Simulation summary

[rev-vdW-DF2] cyclo[CH2CH2CHCHCH2CHCHCH](ads) on Ir(100) (remark: this method missed its lab check): formation energy (against CH4(g) and H2(g)) = 5.28 eV
[DFT-r2SCAN] Zn on Al's site near the interface of amorphous Al2O3 on amorphous InGaZnO4, 0.9 Å into the amorphous Al2O3 from interface 1, at a site bonded to 4 O, Fermi level at the VBM of amorphous InGaZnO4, against hcp Zn and fcc Al (remark: one site in one model; includes a wider rearrangement of the stack; not converged with the cell's size; not checked against measurements): formation energy (charge +1) = 5.79 eV, formation energy (charge 0) = 5.94 eV
[r2SCAN+rVV10//rev-vdW-DF2] atomic C adsorbed on Al-terminated γ-TiAl(110) precovered with 15.3 Al per nm², 1.37 nm² cell (remark: the same calculation in rev-vdW-DF2 missed its lab check on clean surfaces; the slab's lower magnetic state isn't used): formation energy (against CH4(g) and H2(g)) = 1.35 eV, change in adsorption energy from the clean surface (positive if weaker) = 0.01 eV
[RPBE//rev-vdW-DF2] Al(CH3CH(CH2)CH3)3I on Al-terminated D0_23 ZrAl3(110) (remark: the same calculation in rev-vdW-DF2 missed its lab check; an adsorbate has partly split): formation energy (against Al(s), CH4(g), HI(g) and H2(g)) = 8.39 eV
[RPBE//rev-vdW-DF2] Al(CH3)2* on Al/Ni-terminated NiAl(110) bearing 1.2 pre-adsorbed 1,4-diisopropyl-1,4-diazabutadiene (iPr-dad) molecules per nm², 1.64 nm² cell, iPr-dad: 1,4-diisopropyl-1,4-diazabutadiene (remark: the same calculation in rev-vdW-DF2 missed its lab check on clean surfaces): formation energy (against Al(s), CH4(g) and H2(g)) = 1.17 eV
[optB88-vdW//rev-vdW-DF2] atomic nitrogen adsorbed on ruthenium (0001) with oxygen preadsorbed at 9.8 atoms/nm², 1.02 nm² cell (remark: the same calculation in rev-vdW-DF2 missed its lab check on clean surfaces): formation energy (against NH3(g) and H2(g)) = 0.94 eV, change in adsorption energy from the clean surface (positive if weaker) = 1.31 eV
[DFT-r2SCAN] O vacancy defect near the interface of an amorphous Al2O3 film with a β-Ga2O3(-201) substrate, 5.0 Å into the amorphous Al2O3 from interface 1, at a site bonded to 3 Al, Fermi level at the VBM of β-Ga2O3, against O2 molecules (remark: one site in one model; not checked against measurements): formation energy (charge +1) = 3.22 eV, formation energy (charge 0) = 6.51 eV
[optB88-vdW//rev-vdW-DF2] SiH3SiHSiH3 adsorbed on Si-terminated NbSi2(10-12) precovered with 16.3 F per nm², 1.53 nm² cell (remark: the same calculation in rev-vdW-DF2 missed its lab check on clean surfaces; the surface itself rearranges; the layer rearranges into a lower form than its reference; the layer has a lower arrangement that the search missed; may include a further rebuilding of the surface): formation energy (against SiH4(g) and H2(g)) = -0.57 eV
[DFT-r2SCAN] Si vacancy defect near the (001) Si/Al2O3 interface, 0.2 Å into the Si from interface 1, the upper (001) face of Si against Al2O3, at a site bonded to 2 O + 2 Si, Fermi level at the VBM of Si, against Si (remark: one site in one model; includes a wider rearrangement of the stack; its rebonding leaves an atom further out short of a bond; not checked against measurements): formation energy (charge 0) = 0.90 eV
[DFT-HSE06] C interstitial near the Al2O3/4H-SiC(0001) interface, 0.6 Å into the amorphous Al2O3 from interface 2, the C face, (000-1), of 4H-SiC against Al2O3, bonded to 1 C + 1 O at charge +2, bonded to 1 Al + 1 C + 1 O at charge -4, Fermi level at the VBM of 4H-SiC, against graphite (remark: one site in one model; not checked against measurements): formation energy (charge +2) = 0.62 eV, formation energy (charge +1) = 1.41 eV
[DFT-r2SCAN] O-vacancy defect in an a-In-Mg-O film composition of In:Mg = 5:1 (atomic), mean over sites, Fermi level at the conduction band minimum, against ½O2 (remark: a learned potential made the glass; not checked against measurements): formation energy (charge +2) = 2.20 eV
[DFT-r2SCAN] a Ga vacancy near the interface of SiO2 on the polar faces of GaN, 0.6 Å into the GaN from interface 1, the Ga face, (0001), of GaN against SiO2, at a site bonded to 3 N + 1 O, Fermi level at the VBM of GaN, against α-Ga (remark: one site in one model; a nearby site is lower; a lower state of another sort isn't counted; includes a wider rearrangement of the stack; not checked against measurements): formation energy (charge -1) = 8.19 eV, formation energy (charge -3) = 12.11 eV